formula, symmetry, system, theory, result
L12 MnPt3, Pm-3m, "Mg substituting for Mn, 1 in 8", LDA, mean density of states in a window of roughly ±0.4 eV centred on E_F 0.877 states/eV per atom; spin polarization near E_F 37.58 %; total spin magnetic moment of the cell 28.3 Bohr magnetons; maximum local spin moment 3.528 Bohr magnetons
Mo2ReSe8Ta, Pmm2, "Sb atom occupying a Mo lattice site (Sb_Mo) (site 2 of 2), 1 out of 4", rev-vdW-DF2, mean density of states in a window of roughly ±0.4 eV centred on E_F 0.376 states/eV per atom; total spin magnetic moment of the cell 0.001 Bohr magnetons; maximum local spin moment 0.001 Bohr magnetons